Computed values

HfGeO4 in I41md, on the lattice of HfSnO4
functional: HSE06 hybrid DFT
theoretical band gap: 2.56 eV

RbLaZr₂S₆ in No. 123
functional: SevenNet-l3i5 (machine-learned potential)
elastic constant C44: 20.36 GPa
Poisson's ratio (Hill average): 0.323
longitudinal speed of sound in a polycrystal: 5.423 km/s
transverse speed of sound in a polycrystal: 2.772 km/s
elastic Debye temperature: 315.5 K

Al3NP2 in P3m1
functional: PET-OMat-S (machine-learned potential)
remark: without LO-TO splitting
highest zone-center phonon frequency: 657 cm-1

ordered Ge₀.₅Si₂.₅N₄ in No. 6, +1.12% shear, axes [001] and [010]
functional: PBE0@PBE
theoretical band gap: 6.17 eV

HfSiN₂O in No. 4
functional: LDA+U
volume: 15.2 Å³/atom

RbCl in Pm-3m, +1% biaxial strain in the (110) plane
functional: HSE06@PBE
theoretical band gap: 6.36 eV
measured: unstrained RbCl (rocksalt, Fm-3m): band gap = 8.2 eV (80 K, direct, Γ15(3/2)-Γ1 interband threshold, optical absorption)

CaGa₂H₂ in No. 164
functional: PET-OMat-S (machine-learned potential)
formation energy: -0.35 eV/atom

body-centered cubic Ti
functional: MACE-MPA-0 (machine-learned potential)
remark: doubtful: the cell is unstable against strain in DFT
elastic constant C11: 71.16 GPa
elastic constant C12: 94.93 GPa
elastic constant C44: 31.88 GPa

ordered Hf₀.₅Zr₀.₅O₂ in No. 59
functional: HSE06@PBE
theoretical smallest direct gap: 6.270 eV

In2GaAlO6 in R3, +0.8% biaxial strain in the (0001) plane
functional: DFT (PBE)
mean electron effective mass: 0.20 m_e

K₂TaNbO₆ in No. 225
functional: MS2
formation energy: -2.67 eV/atom

ordered Ge₀.₃₇₅Si₀.₆₂₅ in No. 25
functional: Tersoff (force field)
lowest optical phonon at the zone centre (negative if imaginary): 118.5 cm⁻¹

AuI, sheet
functional: r2SCAN meta-GGA
electron affinity: 2.84 eV

SnCd₄S₄Se in No. 119
functional: DFT-LDA
volume: 25.9 Å³/atom

In₆Te₃Se₂S, atomically thin sheet
functional: PBE+D3(BJ)
remark: doubtful
ionization energy: 5.18 eV

AgCu4 in C2/m, +1% biaxial strain in the (100) plane
functional: EAM (force field)
energy relative to the unstrained cell: 1.140 meV/atom
mean in-plane stress, positive in tension: 1.260 GPa